DFT results

PBEsol on r2SCAN+rVV10 geometries run on unsupported (011) nanosheet comprising 8 cationic layers of orthorhombic Pca21-ZrO2, c-axis polarization, 3 HCl added to each side of the slab, in-plane cell area 38 Å² (remark: not checked against measurements; it may have no barrier to the lower form; sensitive to the arrangement of H; only metastable) finished: vacuum level offset ΔE_vac (positive polar face minus negative polar face) = -0.30 eV
r2SCAN on r2SCAN+rVV10 geometries run on unsupported (001) nanosheet comprising 6 cationic layers of orthorhombic Pca21-Hf0.5Zr0.5O2, polar axis c, Hf and Zr in alternate planes, with 1 × (3 O replaced by 2 N) on each face per 26 Å² cell, faces named by its polarization as cut (remark: not checked against measurements; the film left that phase as it relaxed, and what it became depends on the search) finished: vacuum level offset ΔE_vac (positive polar face minus negative polar face) = 1.46 eV
r2SCAN on r2SCAN+rVV10 geometries run on free-standing wz-ZnO(0001) (bulk space group P6_3mc, thickness of 6 cation layers), (2×2) cell, OH⁻(ads) on the (+) face, H⁺(ads) on the (−) face, 1 of each per 36 Å² (remark: not checked against measurements; unsure, as the film's gap is nearly or fully closed in r2SCAN+rVV10; sensitive to the arrangement of H) finished: vacuum level offset ΔE_vac (positive polar face minus negative polar face) = -3.84 eV